Simulation summary

| Formula | Case | Functional | Remark | Result |
|---|---|---|---|---|
| amorphous In-Ga-Zn oxide (In:Ga:Zn = 1:3:6) | hydroxyl's H at interstitial H (charge +1) | LAK on r²SCAN geometries | such values missed their lab check, which had only other elements; a learned potential made the glass; some sites aren't minima in HSE06; some sites include a lasting rearrangement of the glass | magnitude of the ²H NQCC C_Q, 31-site average 0.226 MHz; ²H nuclear quadrupole coupling constant C_Q (absolute value, minimum over 31 sites) 0.134 MHz; largest absolute ²H quadrupole coupling constant C_Q among 31 sites 0.306 MHz; 1σ scatter of absolute ²H C_Q values over 31 sites 0.052 MHz; ²H C_Q magnitude (mean of the 7 sites on O bonded to 1 Ga and 1 Zn) 0.230 MHz; ²H C_Q magnitude (mean of the 3 sites on O bonded to 1 Ga and 2 Zn) 0.249 MHz |
| amorphous InGaZnO4 (cooled at 3 K/ps) | H on metal at an O vacancy holding one H (charge +1) | LAK on r²SCAN geometries | such values missed their lab check, which had only other elements; a learned potential made the glass; some sites include a lasting rearrangement of the glass | average absolute quadrupolar coupling constant C_Q of H-2, 7 sites bonded to 1 In and 1 Zn 0.052 MHz |
| amorphous In-Ga-Zn-O (In:Ga:Zn = 2:3:1) | H on metal at an O vacancy holding one H (charge +1) | HSE06 on r²SCAN geometries | such values missed their lab check, which had only other elements; a learned potential made the glass; some sites include a lasting rearrangement of the glass | magnitude of the ²H NQCC C_Q, 24-site average 0.067 MHz; ²H nuclear quadrupole coupling constant C_Q (absolute value, minimum over 24 sites) 0.026 MHz; largest absolute ²H quadrupole coupling constant C_Q among 24 sites 0.102 MHz; 1σ scatter of absolute ²H C_Q values over 24 sites 0.019 MHz; mean abs(C_Q) of ²H over 3 sites coordinated by 2 Ga 0.076 MHz; average absolute quadrupolar coupling constant C_Q of H-2, 15 sites bonded to 1 In and 1 Ga 0.073 MHz |
| non-crystalline Ga-Zn oxide of metal composition Ga:Zn = 1:2 | H on metal at an O vacancy holding two H (charge +2) | LAK on r²SCAN geometries | such values missed their lab check, which had only other elements; a learned potential made the glass; some sites include a lasting rearrangement of the glass | magnitude of the ²H NQCC C_Q, 7-site average 0.061 MHz; ²H nuclear quadrupole coupling constant C_Q (absolute value, minimum over 7 sites) 0.031 MHz; largest absolute ²H quadrupole coupling constant C_Q among 7 sites 0.085 MHz; 1σ scatter of absolute ²H C_Q values over 7 sites 0.018 MHz |
| amorphous In-Ga-Zn oxide (In:Ga:Zn = 10:1:1) | H on metal at an O vacancy holding two H (charge 0) | HSE06 on r²SCAN geometries | such values missed their lab check, which had only other elements; a learned potential made the glass; some sites include a lasting rearrangement of the glass | magnitude of the ²H NQCC C_Q, 14-site average 0.058 MHz; ²H nuclear quadrupole coupling constant C_Q (absolute value, minimum over 14 sites) 0.028 MHz; largest absolute ²H quadrupole coupling constant C_Q among 14 sites 0.087 MHz; 1σ scatter of absolute ²H C_Q values over 14 sites 0.017 MHz |
| non-crystalline In-Zn oxide of metal composition In:Zn = 1:2 | H on metal at an O vacancy holding one H (charge -1; with two electrons trapped on metals) | LAK on r²SCAN geometries | such values missed their lab check, which had only other elements; a learned potential made the glass; most sites may ionize in a larger cell; some sites include a lasting rearrangement of the glass; most sites are probably less stable than at charge +1 | mean abs(C_Q) of ²H over 10 sites coordinated by 2 Zn 0.059 MHz |
| non-crystalline In-Ga oxide of metal composition In:Ga = 1:2 | hydroxyl's H at interstitial H (charge -1; with two electrons trapped on metals) | LAK on r²SCAN geometries | such values missed their lab check, which had only other elements; a learned potential made the glass; some sites may ionize in a larger cell; some sites aren't minima in HSE06; most sites include a lasting rearrangement of the glass; most sites are probably less stable than at charge +1 | magnitude of the ²H NQCC C_Q, 33-site average 0.232 MHz; ²H nuclear quadrupole coupling constant C_Q (absolute value, minimum over 33 sites) 0.054 MHz; largest absolute ²H quadrupole coupling constant C_Q among 33 sites 0.293 MHz; 1σ scatter of absolute ²H C_Q values over 33 sites 0.049 MHz; size of the quadrupole coupling C_Q of ²H, mean over the 6 sites where its O is bonded to 2 Ga 0.205 MHz; size of the quadrupole coupling C_Q of ²H, mean over the 4 sites where its O is bonded to 2 In 0.248 MHz |
| amorphous In-Ga-Zn-O (In:Ga:Zn = 3:1:2) | hydroxyl's H at an O vacancy holding two H (charge +2) | r2SCAN | such values missed their lab check, which had only other elements; a learned potential made the glass; some sites include a lasting rearrangement of the glass | magnitude of the ²H NQCC C_Q, 7-site average 0.234 MHz; ²H nuclear quadrupole coupling constant C_Q (absolute value, minimum over 7 sites) 0.140 MHz; largest absolute ²H quadrupole coupling constant C_Q among 7 sites 0.303 MHz; 1σ scatter of absolute ²H C_Q values over 7 sites 0.062 MHz |
| amorphous In-Ga-Zn oxide (In:Ga:Zn = 1:1:4) | hydroxyl's H at interstitial H (charge -1; with two electrons trapped on metals) | HSE06 on r²SCAN geometries | such values missed their lab check, which had only other elements; a learned potential made the glass; most sites may ionize in a larger cell; some sites aren't minima in HSE06; some sites include a lasting rearrangement of the glass; most sites are probably less stable than at charge +1 | ²H C_Q magnitude (mean of the 4 sites on O bonded to 1 In and 2 Zn) 0.231 MHz; size of the quadrupole coupling C_Q of ²H, mean over the 7 sites where its O is bonded to 3 Zn 0.223 MHz |
| amorphous In-Zn oxide (In:Zn = 1:5) | hydroxyl's H at interstitial H (charge -1; with two electrons trapped on metals) | HSE06 on r²SCAN geometries | such values missed their lab check, which had only other elements; a learned potential made the glass; most sites may ionize in a larger cell; some sites include a lasting rearrangement of the glass; most sites are probably less stable than at charge +1 | magnitude of the ²H NQCC C_Q, 24-site average 0.221 MHz; ²H nuclear quadrupole coupling constant C_Q (absolute value, minimum over 24 sites) 0.145 MHz; largest absolute ²H quadrupole coupling constant C_Q among 24 sites 0.302 MHz; 1σ scatter of absolute ²H C_Q values over 24 sites 0.047 MHz; ²H C_Q magnitude (mean of the 8 sites on O bonded to 1 In and 2 Zn) 0.210 MHz; size of the quadrupole coupling C_Q of ²H, mean over the 3 sites where its O is bonded to 2 Zn 0.217 MHz |